Crystal & Symmetry & System & Method & Remark & Magnetic moment per atom [μ_B/atom] \\
\hline
D019 Fe3Ga & P63/mmc & -1.6% biaxial strain in the (10-10) plane & MS-B86bl & - & 1.7 \\
Pr$_{2}$Ti$_{2}$O$_{5}$S$_{2}$ & I4/mmm, tetragonal & - & r²SCAN & - & 0.4 \\
CuSiO3 & Pmma & +1% biaxial strain in the (001) plane, other dimensions held & HSE06+D3(BJ) & not the ground state & 0.2 \\
NaRuF6 & R-3, no. 148 & - & r²SCAN+SOC & - & 0.4 \\
MnRe$_{2}$FeB$_{4}$ & Pm, monoclinic & - & AM05 & - & 0.4 \\
Co$_{3}$Pd & Immm, orthorhombic & - & PBEsol & - & 1.4 \\
Mn3Pd2 & P4/mmm & - & LDA & not the ground state; doubtful & 1.8 \\
Cu$_{2}$MnTiS$_{2}$Se$_{2}$ & Fmm2, orthorhombic & - & MS0 & not the ground state & 0.6 \\